Formula  System  Functional  Remark  Result
bare Cu(111)  dicobalt hexacarbonyl tert-butylacetylene adsorbed on a full inhibitor layer of aniline (bound by aniline → C6H6N* + ½ H2; 5.4 per nm²), 1.48 nm² cell  transition-state theory on r2SCAN+rVV10  not checked against measurements; with estimated vibrations  log10(k_des/s⁻¹) for molecular desorption at 150 °C 12.2
amorphous SiO2 with 4.1 OH per nm²  reaction O-[C3H9Si]* + AlH3(NMe3) → O-AlH2(NMe3)* + [C3H9Si]H (AlH3(NMe3) = trihydrido(trimethylamine)aluminium) at a full inhibitor layer of (dimethylamino)trimethylsilane (bound by SiMe3(NMe2) + H* → SiC3H9* + C2H7N; 2.8 per nm²), 1.45 nm² cell  r2SCAN+rVV10  one patch of a glass that a learned potential made; the slab has a lower form  q_B(reacting O, TS) from Bader charge analysis -1.70 e; q_B(reacting Si, TS) from Bader charge analysis 2.96 e; q_B(reacting Al, TS) from Bader charge analysis 2.39 e; q_B(reacting H, TS) from Bader charge analysis -0.77 e
bare W(110) slab  HfCl4 adsorbed on a full inhibitor layer of benzenethiol (bound by PhSH → C6H5S* + ½ H2; 2.0 per nm²), 1.48 nm² cell, gas at 10 Pa  transition-state theory on rev-vdW-DF2//r2SCAN+rVV10  not checked against measurements; with estimated vibrations  log10 of the equilibrium fractional coverage of the molecular (non-dissociated) precursor state at 250 °C, ignoring its reactions -8.6
a-Al2O3 (7.2 OH/nm²) bearing O-Ru(EtCp)* formed by O-H* + Ru(EtCp)(NC4H4) → O-Ru(EtCp)* + C4H4NH  reaction Ru(EtCp)* + H2 → RuH* + EtCpH, 1.11 nm² cell, gas at 10 Pa  transition-state theory on HSE06-D3(BJ)//r2SCAN+rVV10  not checked against measurements; from a constrained structure, not a true saddle; one patch of a glass that a learned potential made; the precursor's own reaction is doubtful; the reference surface relaxed to a lower form; the slab has a lower form; with estimated vibrations  log10 of the net rate per site in s⁻¹ at 150 °C, ignoring competing reactions -37.2; log10 of the net rate per site in s⁻¹ at 250 °C, ignoring competing reactions -28.6; log10 of the net rate per site in s⁻¹ at 350 °C, ignoring competing reactions -22.8; log10 of the net rate per site in s⁻¹ at 450 °C, ignoring competing reactions -18.7
a-HfO2 (6.7 OH/nm²)  Hf(NO3)4 adsorbed on a full inhibitor layer of butanethiol (bound by BuSH + OH* → C4H9S* + H2O; 3.3 per nm²), less one molecule per cell,, 1.19 nm² cell, gas at 10 Pa  transition-state theory on r2SCAN+rVV10  not checked against measurements; one patch of a glass that a learned potential made; with estimated vibrations  log10 of the equilibrium fractional coverage of the molecular (non-dissociated) precursor state at 250 °C, ignoring its reactions -0.1
bare Mo(110)  reaction MoOF4 → MoOF3* + F* at a full inhibitor layer of acetic acid (bound by AcOH → C2H3O* + O* + ½ H2; 3.9 per nm²), 1.54 nm² cell, gas at 10 Pa  transition-state theory on r2SCAN+rVV10  not checked against measurements; the product can fall back, so it assumes a further step that takes 1 s; with estimated vibrations  log10 of the net rate per site in s⁻¹ at 250 °C, ignoring competing reactions -1.2; log10 of the net rate per site in s⁻¹ at 400 °C, ignoring competing reactions -1.0; log10 of the net rate per site in s⁻¹ at 550 °C, ignoring competing reactions -2.4
clean (100) surface of TiN  reaction RuCpEt(CO)2 → Ru(C5H5)(CO)2* + Et* (RuCpEt(CO)2 = dicarbonyl(cyclopentadienyl)(ethyl)ruthenium), 1.16 nm² cell  RPBE//r2SCAN+rVV10  r2SCAN+rVV10 missed its lab check on barriers; a structure isn't fully relaxed  reaction barrier from the adsorbed state 0.87 eV; ΔE_TS (vs. separated reactants) 1.34 eV
bare Co(0001)  reaction RuCpEt(CO)2 → Ru(C5H5)Et(CO)* + CO* (RuCpEt(CO)2 = dicarbonyl(cyclopentadienyl)(ethyl)ruthenium), 0.84 nm² cell  r2SCAN+rVV10  this method missed its lab check on barriers  reaction barrier from the adsorbed state 0.14 eV; ΔE_TS (vs. separated reactants) -2.15 eV
bare Ru(0001) slab  tetrakis(dimethylamido)hafnium adsorbed on a full inhibitor layer of 1,2-ethanedithiol (bound by ethanedithiol → C2H5S2* + ½ H2; 3.2 per nm²), 1.57 nm² cell  r2SCAN+rVV10  the inhibitors move aside, over an unknown barrier  Bader net charge of the adsorbate -0.05 e
β-Si3N4(0001) with 6.0 OH and 6.0 NH per nm², carrying the product of O-H* + RuCpEt(CO)2 → O-Ru(C5H5)(CO)2* + C2H6  H2 adsorbed, 1.50 nm² cell  r2SCAN+rVV10  the slab has a lower form  nearest-neighbor distance from the molecule's H to surface O 2.70 Å; Bader net charge of the adsorbate 0.00 e
bare NiAl(110)  HfCl4 adsorbed on a full inhibitor layer of butanethiol (bound by BuSH → C4H9S* + ½ H2; 6.5 per nm²), less one molecule per cell,, 0.92 nm² cell  r2SCAN+rVV10  the reference layer relaxed to a lower form  d_min(Cl_molecule–H_inhibitor) 2.79 Å; h(Hf) of the precursor above the uppermost heavy atom of the unperturbed layer 2.3 Å; Bader net charge of the adsorbate -0.03 e
bare TaN(100), cubic phase, distorted  reaction Mo(cht)(CO)3 → Mo(cht)(CO)2* + CO* (Mo(cht)(CO)3 = tricarbonyl(cycloheptatriene)molybdenum), 1.54 nm² cell, gas at 10 Pa  transition-state theory on optB88-vdW//r2SCAN+rVV10  r2SCAN+rVV10 missed its lab check on sticking probabilities; a structure isn't fully relaxed; its electronic state is in doubt; the adsorbed molecule has a nearly broken bond; the ideal slab's distortion is peculiar to this cell; with estimated vibrations  log10 of the first-order rate constant for reaction of the adsorbed species, in s⁻¹, at 250 °C -2.1